First-principles data

When SnGeO2 (Pc) is calculated with r2SCAN+rVV10, the ΔE_mix vs. Pca21 GeO and Pca21 SnO is -12.14 meV/atom.